Calculated properties

formula  symmetry  theory  enthalpy of formation [eV per atom]  observed
Hf₂N₂O  C2, monoclinic  r2SCAN  -2.39  -
Ca₂Ge₃Ir₄Ta  P4̄m2, tetragonal  r2SCAN  -0.70  -
La2CoGe  P21/m  r2SCAN  -0.42  -
Cl₆Cs₂CuLa  Fm3̄m, cubic  r²SCAN+rVV10  -2.19  -
Al₂Pd₈Pt  C2/m, monoclinic  r2SCAN  -0.48  -
Pt₅ScSi  P4/mmm, tetragonal  r2SCAN  -1.02  -
pure-silica chabazite (SiO2)  R-3m  r2SCAN  -3.00  SiO2 (phase not stated): formation enthalpy -217.7 kcal/mol (298 K, crystalline)
Ti2Pd2GaBi  I-42d  r2SCAN  -0.50  -
hexagonal Si₂Y  -  r2SCAN  -0.55  -
Sc4CoAu3  P4/mmm  r2SCAN  -0.72  -
HfN₄Sc₂Ta  P2/m, monoclinic  r2SCAN  -1.91  -
Ga₂HfPd₂  Pmmn, orthorhombic  r2SCAN  -0.61  -
AsHf₃  C2/c, monoclinic  r2SCAN  -0.72  -
Y4BTe3  Cmmm  r²SCAN+rVV10  -1.31  -
BBiSe₄Sr  C2/m, monoclinic  r²SCAN+rVV10  -0.86  -
Ca₂CuRh₃Sn₄  P4̄m2, tetragonal  r2SCAN  -0.54  -
Co₄GaSc₄  C2/m, monoclinic  r2SCAN  -0.28  -
PRhTe  P2₁3, cubic  r2SCAN  -0.58  -
CuF₅Pd  P1, triclinic  r²SCAN+U+rVV10  -1.55  -
GdRh₂Si₂  I4/mmm, tetragonal  r2SCAN  -1.17  -
C₈H₈OS₂  P1̄, triclinic  r²SCAN+rVV10  -0.10  -
Ca₁₂GaNi₆  Im3̄, cubic  r2SCAN  -0.06  -
Ag₂SrZn  Pnma, orthorhombic  r2SCAN  -0.23  -
FeRh₂Si  P4/mmm, tetragonal  r2SCAN  -0.54  -
AuBr₂ClCs₄  P2/m, monoclinic  r²SCAN+rVV10  -1.63  -
CdCl₁₂Mn₅  C2/m, monoclinic  r²SCAN+U+rVV10  -1.59  -
As₄Cd₃Rb₂Si  Cm, monoclinic  r²SCAN+rVV10  -0.35  -
Gd₂Ge₅Ir₃  Ibam, orthorhombic  r2SCAN  -0.77  -
CeNa₃Pa₂Se₆  C2/m, monoclinic  r²SCAN+rVV10  -1.63  -
Al₃GeMg₂  R3̄m, rhombohedral  r2SCAN  0.02  -
GeScY  P6̄2m, hexagonal  r2SCAN  -0.85  -
AuLaSrTe₃  Pnma, orthorhombic  r²SCAN+rVV10  -1.46  -